Calculated properties

## cobalt monosilicide (P2$_{1}$3), Ar$_\text{Si}$
RPBE results
remark: not checked against measurements; it's magnetic in only some functionals
relative formation energy of Ar (most stable site = 0) under extreme Co-rich conditions, at which a native defect forms at no energy cost: 0.00 eV
relative formation energy of Ar (most stable site = 0) under extreme Si-rich conditions, at which a native defect forms at no energy cost: 0.57 eV
formation energy relative to the most stable Ar site, at the midpoint of the chemical potential range: 0.00 eV